{"compound": "TiSi2", "space_group": "Fddd", "system": "free-standing 1.24 nm thick (111) film, with a the shortest axis and c the longest, 20 atomic layers, both faces Si-terminated and cut 0.28 Å above the next Si layer, with 4.4 Cl atoms/nm² adsorbed in an ordered layer on the top face, 300 K, current along [10-1]", "method": "r2SCAN", "remark": "not checked against measurements; for the clean film: partly reconstructed from the ideal cut", "ballistic conductance ratio G/G_clean (same crystallographic direction)": 0.960}